{"formula": "a 6-atom Pd cluster on monolayer 1T-PtSe2", "case": "lowest flat-lying form", "xc": "r2SCAN+rVV10", "shortest Pd-Pd internuclear distance in the cluster [Å]": 2.64, "shortest bond length to surface Se [Å]": 2.40, "cluster charge by Bader (QTAIM) partitioning [e]": 0.23, "net Hirshfeld spin moment of the cluster [μB]": 0.0, "adhesion energy of the cluster to the support, without cluster relaxation energy (positive = attractive) [eV]": 9.04}
{"formula": "reaction CO₂* → CO* + O* on Si-terminated ZrSi₂(021) (axes c < a < b)", "xc": "harmonic transition-state theory on r2SCAN+rVV10//rev-vdW-DF2", "remark": "the same calculation in rev-vdW-DF2 missed its lab check on barriers", "log10 of the forward rate coefficient in s⁻¹ at 200 °C": 9.9, "log10 of the forward rate coefficient in s⁻¹ at 300 °C": 10.5, "log10 of the forward rate coefficient in s⁻¹ at 400 °C": 10.9, "base-10 logarithm of the per-site reverse rate constant in s⁻¹ at 300 °C and unit coverages": -0.2, "reactive sticking coefficient at 300 °C (log10)": -0.1}
{"formula": "gaseous AlH(SH)", "case": "name: hydrido(sulfanyl)aluminium", "xc": "binary-encounter-Bethe (BEB) theory on G0W0 levels//ωB97X-D3(BJ)", "remark": "not checked against measurements", "k_ion (Maxwellian electrons, kBT = 2 eV) [m³/s]": 5.4e-16, "k_ion (Maxwellian electrons, kBT = 3 eV) [m³/s]": 3.5e-15, "k_ion (Maxwellian electrons, kBT = 5 eV) [m³/s]": 1.8e-14, "k_ion (Maxwellian electrons, kBT = 10 eV) [m³/s]": 7.7e-14}
{"formula": "alpha-aluminum oxide", "sg": "R-3c, No. 167", "case": "missing Al atom adjacent to a Ga atom occupying an Al lattice site, charge -1, spin 1, about C1 symmetry, nucleus: Al with 6 O at 1.83 to 1.96 Å, 1.87 Å from the atom with the most spin", "xc": "PBEsol on HSE06 geometries", "e²qQ/h of ²⁷Al [MHz]": -1.82, "N↑ − N↓ in the atom's Voronoi cell [electrons]": -0.004}
{"formula": "ScF3(100) at its fivefold site", "case": "reaction Sc* + CH3CN(g) → Sc(CH3CN)* at a top Sc atom (originally bonded to 5 F), 1.62 nm² cell", "xc": "r2SCAN+rVV10", "remark": "not checked against measurements; includes a rearrangement of the surface", "ligand-uptake reaction energy [eV]": -1.55}
{"formula": "bare Mo(110)", "case": "surface Mo atom (bonded to 10 Mo, and to Ta of the adsorbate; level with the adsorbate-free surface's top heavy atom) beside intact adsorbed Ta(NtBu)(NEt2)3, coverage 0.65 per nm²", "xc": "RPBE ΔSCF on r2SCAN+rVV10 geometries", "remark": "its lab check passed, but had no case like this", "Mo 3d5/2 binding energy (referenced to the Fermi level, calibrated to one measured line) [eV]": 227.57, "binding energy offset of the molybdenum 3d5/2 photoemission peak from the substrate's own peak [eV]": -0.33}
{"formula": "a-InZnO (In:Zn = 5:1)", "case": "O atom (bonded to 4 In at 2.19 to 2.25 Å), defect-free, quenched sample 7", "xc": "HSE06 on r2SCAN geometries", "remark": "such values missed their lab check; a learned potential made the glass", "oxygen-17 quadrupolar coupling C_Q [MHz]": 1.82}
{"formula": "a-InZnO (In:Zn = 1:5)", "case": "O atom (bonded to 4 Zn; 2.54 Å from the defect) at an O vacancy holding two H (charge 0; as two H on metals; the missing O was bonded to 4 Zn; nearest metals Zn at 1.7 Å, Zn at 2.0 Å, Zn at 2.1 Å, Zn at 2.6 Å and In at 3.1 Å)", "xc": "LAK on r2SCAN geometries", "remark": "such values missed their lab check; a learned potential made the glass; the sign means little, as η is near 1", "oxygen-17 quadrupolar coupling C_Q [MHz]": -0.96}
{"formula": "La,Y-codoped polar orthorhombic (Pca2_1) Hf₀.₅Zr₀.₅O₂ with La on 6.25% and Y on 6.25% of the cation sites and compensating vacancies on 3.12% of the O sites", "case": "stress-free, one quasi-random Hf14Zr14La2Y2O62 cell", "xc": "r2SCAN", "remark": "not checked against measurements", "Hill bulk modulus, BH [GPa]": 197, "Hill average of the shear modulus, μH [GPa]": 88}
{"formula": "gas-phase silylation reaction GeH₄ + Si₂Cl₆ → GeH₃SiCl₃ + SiHCl₃", "xc": "ωB97M-V//ωB97X-D3(BJ)", "Eckart κ(T) for the highest transition state at T = 100 °C": 1.1, "Eckart κ(T) for the highest transition state at T = 200 °C": 1, "Eckart κ(T) for the highest transition state at T = 300 °C": 1, "Eckart κ(T) for the highest transition state at T = 400 °C": 1}
{"formula": "bare (111) face of Cu₂O", "case": "Si atom (in SiH3; bonded to 3 H, and to O and Cu of the surface) of reacted SiH4 (split into SiH3 (on Cu and O) and H (on Cu)), coverage 0.81 per nm²", "xc": "r2SCAN+rVV10", "remark": "another termination may be more stable; the surface is metastable, as it has a lower form; includes a rearrangement of the slab; other products may be lower", "d_min(Si–H) [Å]": 1.48, "distance from Si to its farthest bonded H neighbor [Å]": 1.60, "adsorbate–substrate bond distance d(Si–O) [Å]": 1.63, "adsorbate–substrate bond distance d(Si–Cu) [Å]": 2.52, "Δz above the uppermost heavy atom of the adsorbate-free surface [Å]": 1.4}
{"formula": "Si-H/NH-terminated β-Si₃N₄(0001) at 6.0 and 6.0 nm⁻² respectively", "case": "etch step (*N)2(*NH)SiH + HF(g) + NH3(g) → (*N)(*NH)SiHF + *NH + NH3(g) (HF breaking the Si-N back bond (to *N), with NH3 as the proton's relay), 1.50 nm² cell", "xc": "transition-state theory on rev-vdW-DF2//r2SCAN+rVV10", "remark": "r2SCAN+rVV10 missed its lab check on barriers", "log10(k/s⁻¹) for barrier crossing from the adsorbed state at 25 °C": -5.9, "log10(k/s⁻¹) for barrier crossing from the adsorbed state at 250 °C": 1.2, "log10(k/s⁻¹) for barrier crossing from the adsorbed state at 600 °C": 5.0}